Simulation summary

(101) face of alpha-cristobalite (SiO₂) bearing 4.9 fluorine atoms per square nanometer, Al atom (bonded to O and 2 C, and to O of the surface) of intact adsorbed AlMe2(OiPr), coverage 0.61 per nm² | r2SCAN+rVV10 | Al–O bond length: 1.87 Å | shortest Al–C bond length: 1.94 Å | longest Al–C bond length: 1.95 Å | Al–O bond length to the surface: 1.88 Å | z coordinate relative to the highest non-hydrogen atom of the slab without adsorbate: 0.6 Å